Calculated properties

| Compound | Space group | Case | Method | Ionization potential (IP) [eV] |
|---|---|---|---|---|
| K2PdF3Br | Amm2 | (010) surface, 19.8 Å film | GAM | 4.80 |
| In4AlP4Sb (010) surface | Imm2 | film thickness 8.4 Å | DFT-LDA | 4.81 |
| Hf3Ti2S2Se8 | C2/m | sheet, 2 layers | rVV10 | 5.56 |
| HgGeSe (11-20) surface | P3m1 | film thickness 5.9 Å | MS0 | 4.37 |